DFT results

Task: estimate the r²SCAN result for Nb2AgLaO7 (#119).
Answer: electron density of states mass 1.4 m_e, effective density of conduction states at 300 K 4.3e+19 per cm³, distance to the next conduction band 0.04 eV, hole mass 4.4 m_e, hole density of states mass 10 m_e and effective density of valence states at 300 K 8.4e+20 per cm³

Task: estimate the r²SCAN result for InZnAg14 (#38).
Answer: states at the Fermi level per eV per atom of its element (Ag 4d) 0.045, states at the Fermi level per eV per atom of its element (Zn 3d) 0.006, states at the Fermi level per eV per atom of its element (In 5s) 0.12 and states at the Fermi level per eV per atom of its element (In 5p) 0.58